DFT results

In₅AlP₆ (space group P-4m2); PBEsol; minimum optical phonon frequency ω_min at the Γ point (imaginary modes negative): 47.88 1/cm
C11b NbSi₂ (space group I4/mmm), +1% biaxial strain parallel to (001); LDA; minimum optical phonon frequency ω_min at the Γ point (imaginary modes negative): 256.2 1/cm
TiSnS₄ (space group P-3m1), +1.6% biaxial strain parallel to (0001); PET-MAD-S 1.6+D3(BJ) (machine-learned potential); minimum optical phonon frequency ω_min at the Γ point (imaginary modes negative): 33.01 1/cm
NbWSSe₃ (space group P3m1); GFN1-xTB (tight binding); minimum optical phonon frequency ω_min at the Γ point (imaginary modes negative): 13.37 1/cm
SrMgO2 (space group P4/mmm); MACE-MPA-0 (machine-learned potential); minimum optical phonon frequency ω_min at the Γ point (imaginary modes negative): -226.1 1/cm
LaHfN₂ (space group P4/mmm); PET-OMat-S (machine-learned potential); minimum optical phonon frequency ω_min at the Γ point (imaginary modes negative): -184.2 1/cm
HfZrVN₃ (space group P3m1); PET-MAD-S 1.6 (machine-learned potential); minimum optical phonon frequency ω_min at the Γ point (imaginary modes negative): 116.0 1/cm
LiRuIn₂ (space group Fm-3m); PET-OMat-S (machine-learned potential); minimum optical phonon frequency ω_min at the Γ point (imaginary modes negative): 134.8 1/cm
W₂Mo₂S₅Se₃ (space group P3m1), +3.6% biaxial strain parallel to (0001); GFN1-xTB (tight binding) (remark: doubtful: it relaxed to a cell whose proportions differ from the given one's by over 8%); minimum optical phonon frequency ω_min at the Γ point (imaginary modes negative): 13.06 1/cm
rhombohedral perovskite KNbO₃, +1.6% biaxial strain parallel to (0001); PBE; minimum optical phonon frequency ω_min at the Γ point (imaginary modes negative): 158.9 1/cm
HfPbO₄ (space group Cmmm); PBE; minimum optical phonon frequency ω_min at the Γ point (imaginary modes negative): 91.88 1/cm
Cs2AgAlF6 (space group Fm-3m); MACE-MPA-0 (machine-learned potential); minimum optical phonon frequency ω_min at the Γ point (imaginary modes negative): 59.68 1/cm
TaCo₂Sn (space group Fm-3m); MACE-MPA-0 (machine-learned potential); minimum optical phonon frequency ω_min at the Γ point (imaginary modes negative): 117.5 1/cm
Cs2SnI6 (space group Fm-3m), -3% biaxial strain in the (001) plane; WC; minimum optical phonon frequency ω_min at the Γ point (imaginary modes negative): -27.51 1/cm
GeSi2 (space group Imm2), at 1 GPa; LDA; minimum optical phonon frequency ω_min at the Γ point (imaginary modes negative): 102.9 1/cm
Ag₂CO₃ (space group P2₁/m), +4.5% biaxial strain parallel to (100); PBEsol; minimum optical phonon frequency ω_min at the Γ point (imaginary modes negative): 25.15 1/cm